CuCl2(001), top Cu atom (originally bonded to 4 Cl) carrying 2 CNCH3, 1.67 nm² cell | r2SCAN+rVV10 (remark: a lower magnetic state may exist; a state may be metastable; another spin state is close in energy) | Bader charge of the Cu atom: 1.00 e | total Bader charge of the ligands: 0.30 e | outward displacement of the Cu atom: 2.48 Å | length of the Cu atom's shortest bond to the surface: 2.34 Å | number of the Cu atom's remaining bonds to the surface: 3
Cu$_{2}$O(111) at zero adsorbate coverage, top Cu atom (originally bonded to 1 O) carrying 1 Cl and 1 NH3 (the surface has 1 H on its O atoms), cell area 1.24 nm² | r2SCAN+rVV10 (remark: a state may be metastable; its electronic state is in doubt) | Bader charge of the Cu atom: 0.54 e | total Bader charge of the ligands: -0.41 e | outward displacement of the Cu atom: 2.23 Å | number of the Cu atom's remaining bonds to the surface: 0